Calculated properties

compound	space group	case	theory	remark	result	observed
LaOPZn	P4/nmm, #129	(101) face, film 10.9 angstroms in thickness	DFT-r2SCAN	-	electron affinity 1.6 eV	-
AlBaO8P2	P-3m1, #164	neutral H interstitial (H_i), 36-atom simulation cell, with respect to the elemental phases	DFT-HSE06	doubtful: it includes the strain energy of another functional's geometry	defect formation energy -2.4 eV	-
ordered In0.5Ga0.5Se	Pmm2, #25	isolated sheet, layer count 2	HSE06+D3	-	ionization energy 6.1 eV	-
CoFeGe2Sc4Si2	Cm, #8	-	DFT-r2SCAN	-	mean distance from Fe to its 4 nearest neighbours 2.316 Å; mean distance from Co to its 4 nearest neighbours 2.321 Å	-
BiGeNaTe3	P3m1, #156	-	DFT-r2SCAN	-	lattice constant a 4.374 Å; lattice constant c 11.26 Å	-
La2Cu4AlSn3 intermetallic	C222, #21	substitutional Ga impurity at the Sn site (GaSn) (4-fold site), 1 out of 9	r2SCAN+SOC	-	substitution energy 0.0 eV	-
ordered Ga0.8Al0.2As	Cm, #8	-	r2SCAN+D3(BJ)	-	theoretical smallest direct gap 1.310 eV	Ga0.8Al0.2As (alloy, F-43m): band gap 1.7 eV (film, host layers of quantum well solar cell)
titanium tantalum oxide TiTaO4	P2/c, #13	(001) face, film 7.5 angstroms in thickness	DFT-PBEsol	-	theoretical band gap 0.0 eV	-
vanadium nickel germanide VNi6Ge6	P6/mmm, #191	(10-11) face, film 11.3 angstroms in thickness	r2SCAN+rVV10	-	density of states within about 0.2 eV of the Fermi level 0.596 states/eV per atom; spin polarisation near the Fermi level -30.85 %; largest spin moment on one atom 2.338 μB	-
MnIr3	P-6m2	(11-20) surface, 5.4 Å film	DFT-PBEsol	doubtful	surface energy 3.4 J/m2	-
Cs2PuO2Cl4 (dicesium plutonyl tetrachloride)	C2/m, #12	(001) face, film 17.7 angstroms in thickness	HSEsol	-	ionization energy 7.7 eV	-
Fe2CoNi2	R-3m	(10-11) surface, 4.3 Å film	DFT-PBEsol	-	density of states within about 0.2 eV of the Fermi level 1.206 states/eV per atom; spin polarisation near the Fermi level -62.36 %; largest spin moment on one atom 2.817 μB	-
lithium calcium zirconium arsenide Li2CaZrAs4	P4mm, #99	substitutional Mg impurity at the Li site (MgLi), x_Mg = 12.5%	optB88-vdW	-	density of states within about 0.4 eV of the Fermi level 0.248 states/eV per atom	-
Rh4InSn6	I-42m	-	PET-MAD-S 1.6 (machine-learned potential)	-	energy of formation -0.4 eV/atom	-
TiMoGe4	C2/m	-	DFT-r2SCAN	-	density of states within about 0.4 eV of the Fermi level 0.359 states/eV per atom	-
RuRh2Pt intermetallic	I4/mmm, #139	(100) face, film 7.6 angstroms in thickness	DFT-r2SCAN	-	surface energy 2.8 J/m2	-